According to r2SCAN meta-GGA, fluorine impurity at the (10-11)[1-210] symmetric tilt boundary in hexagonal close-packed ruthenium (substitutional at the most open Ru site, one solute per 0.66 nm²) (remark: this method missed its lab check) has a solute segregation energy, referenced to a substitutional site in bulk Ru (negative values favour segregation) of -0.19 eV.